ordered Al0.25In0.75Se2 in Cm; HSE06+D3(BJ) (remark: doubtful: it includes the strain energy of another functional's geometry); energy of mixing from InSe2 and AlSe2 in the C2/m structure 17.07 meV/atom
AlInSe4 in C2/m; r2SCAN+D3(BJ) (remark: doubtful: the cell and its end members may not have kept one structure); energy of mixing from InSe2 and AlSe2 in the C2/m structure 21.77 meV/atom